Computed values

free-standing (101) slab of polar orthorhombic (Pca21) Hf0.5Zr0.5O2 with 8 cation layers, polar axis c, Hf and Zr in alternate planes, with 1 × (F⁻ added on the positive face and O replaced by F on the negative face) per 37 Å² cell
functional: HSE06 on r2SCAN+rVV10 geometries
remark: not checked against measurements; the k-mesh can miss a band edge
electron affinity (EA) based on the bulk conduction band edge, on the face with positive polarisation charge: 2.13 eV
electron affinity E_vac − EC (bulk EC, surface with negative bound polarization charge): 2.61 eV